DFT results

DFT-HSE06 gives a nickel interstitial in ceria (cerium(IV) oxide) (remark: a lower state may be missing; this method missed its lab check on levels) a luminescence band width at 300 K for capture of a hole by the defect with charge +1 of 0.67 eV. DD-RSH-CAM gives copper substituting for aluminum in yttrium aluminum garnet (Y3Al5O12) (at the 16a Wyckoff position with 6 O nearest neighbours, average distance 1.92 Å) (remark: this method missed its lab check on levels) a photoluminescence linewidth at 300 K for recombination of a conduction-band electron with the defect in charge state 0 of 0.82 eV. DFT-HSE06 gives carbon substituting for aluminum in ordered AlSb0.75As0.25 [P-43m] (atomically ordered alloy) (remark: this method missed its lab check on levels) a luminescence band width at 300 K for capture of a hole by the defect with charge 0 of 0.22 eV. DD-RSH-CAM gives interstitial Fe in wurtzite BeO [P63mc] (remark: a lower state may be missing; the guest may have taken a host atom's site; this method missed its lab check on levels) a luminescence band width at 300 K for capture of a hole by the defect with charge +1 of 0.92 eV.